DFT results

Task: estimate the DFT (r2SCAN) result for ZrMoCr [Imma, #74].
Answer: mass per unit volume 7.71 g/cm³, signed distance to the hull of all other phases (positive above) 71 meV per atom, cohesive energy 4.93 eV per atom and N(E_F) 0.55 per eV per atom